Cl⁻ + Sn(SiCl₃)Cl₂⁺ ion-pair channel of gas-phase Sn(SiCl₃)Cl₃ under electron impact by B2GP-PLYP-D3(BJ)//ωB97X-D3(BJ) (remark: not checked against measurements) => 0 K thermochemical threshold energy 7.82 eV
gas-phase ion-pair formation e⁻ + Te(OMe)2 → Te(OMe)⁻ + OCH3⁺ (rearranged) + e⁻ by B2GP-PLYP-D3(BJ)//ωB97X-D3(BJ) (remark: not checked against measurements) => 0 K thermochemical threshold energy 7.72 eV
electron-induced loss of a singly charged chlorine cation from gas-phase WF₄Cl leaving neutral WF₄ and 2 free electrons by B2GP-PLYP-D3(BJ)//ωB97X-D3(BJ) (remark: not checked against measurements) => 0 K thermochemical threshold energy 16.15 eV
process e⁻ + CrO₂(OH) → CrO₂ + OH⁻ (dissociative attachment, gas phase) by CCSD(T)//ωB97X-D3(BJ) (remark: not checked against measurements; some of this molecule's thresholds have a large triples correction; spin-contaminated) => 0 K thermochemical threshold energy 2.44 eV
the gas-phase dissociative electron attachment e⁻ + SnMe(NH2)2 → Sn(NH2)2 + CH3⁻ by ωB97M-V//ωB97X-D3(BJ) (remark: not checked against measurements) => 0 K thermochemical threshold energy 0.80 eV
reaction SiH₂Cl₂(g) + e⁻ → SiH₂Cl⁻(g) + Cl(g) by ωB97M-V//ωB97X-D3(BJ) (remark: not checked against measurements) => 0 K thermochemical threshold energy 2.85 eV
the gas-phase dissociative electron attachment e⁻ + Mo(NtBu)2(NMe2) → Mo(NtBu)(NMe2) + NtBu⁻ by r²SCAN-D4//ωB97X-D3(BJ) (remark: not checked against measurements) => 0 K thermochemical threshold energy 4.46 eV
gas-phase dissociative ionization e⁻ + HCOOMe → CH3OCO⁺ + H + 2 e⁻, parent molecule: methyl formate by PBE0-D3(BJ)//ωB97X-D3(BJ) => 0 K thermochemical threshold energy 11.53 eV
electron-induced loss of a singly charged hydrogen cation from gas-phase RhH(PF₃)₂ leaving neutral Rh(PF₃)₂ and 2 free electrons by ωB97M-V//ωB97X-D3(BJ) (remark: not checked against measurements) => 0 K thermochemical threshold energy 16.24 eV
electron-induced loss of a singly charged chlorine cation from gas-phase TeOCl₂ leaving neutral TeOCl and 2 free electrons by PBE0-D3(BJ)//ωB97X-D3(BJ) (remark: not checked against measurements) => 0 K thermochemical threshold energy 15.59 eV
gas-phase ion-pair formation e⁻ + SnH2(PMe3) → SnH(PMe3)⁺ + H⁻ + e⁻ by r²SCAN-D4//ωB97X-D3(BJ) (remark: not checked against measurements) => 0 K thermochemical threshold energy 7.94 eV
gas-phase dissociative electron attachment e⁻ + YMe3 → YMe2 + CH3⁻ by B2GP-PLYP-D3(BJ)//ωB97X-D3(BJ) (remark: not checked against measurements) => 0 K thermochemical threshold energy 2.75 eV
the gas-phase dissociative ionization e⁻ + CF2=CFCH=CH2 → C2F3 + C2H3⁺ + 2 e⁻, parent molecule: 1,1,2-trifluoro-1,3-butadiene by CCSD(T)//ωB97X-D3(BJ) => 0 K thermochemical threshold energy 13.95 eV
gas-phase dissociative electron attachment e⁻ + ZrCl2(NEt2) → ZrCl(NEt2)⁻ + Cl by r²SCAN-D4//ωB97X-D3(BJ) (remark: not checked against measurements) => 0 K thermochemical threshold energy 4.69 eV
the gas-phase dissociative ionization e⁻ + In(EtCp)Me → InMe⁺ + EtCp + 2 e⁻ by r²SCAN-D4//ωB97X-D3(BJ) (remark: not checked against measurements) => 0 K thermochemical threshold energy 8.45 eV
gas-phase EI fragmentation NbOBr₃ + e⁻ → [NbBr₃]⁺ + O + 2e⁻ by CCSD(T)//ωB97X-D3(BJ) (remark: not checked against measurements; some of this molecule's thresholds have a large triples correction) => 0 K thermochemical threshold energy 15.36 eV